{"formula": "IrCo3Nb4", "sg": "I4/mmm, No. 139", "xc": "r2SCAN", "density of states within about 0.4 eV of the Fermi energy [states/eV per atom]": 0.993, "maximum zone-centre vibrational frequency of the computational cell [1/cm]": 272.6, "enthalpy of mixing ΔH_mix from the P4/mmm end members NbIr and NbCo [meV per atom]": 16.50}